{"formula": "orthorhombic SrNb₆O₁₆", "sg": "No. 38", "xc": "r2SCAN", "crystal density [g/cc]": 5.04, "signed distance to the hull of all other phases (positive above) [meV/atom]": 19, "cohesive energy per atom [eV atom⁻¹]": 6.70}
{"formula": "orthorhombic Mg₃NiRh₂ (1 5 1)", "sg": "No. 65", "case": "without spin polarization", "xc": "PBEsol", "γ_surf [J m⁻²]": 1.71}
{"formula": "orthorhombic Ca₂Ni₂Cu", "sg": "No. 71", "xc": "r2SCAN", "compression modulus [GPa]": 69}
{"formula": "C11b Hf₂Cu", "xc": "r2SCAN", "net magnetic moment μ [Bohr magnetons per atom]": 0.00}